Bi3SbTe6 (P2_1/m, No. 11), (010) surface plane, slab thickness = 4.3 Å
functional: HISS
calculated bandgap energy: 1.80 eV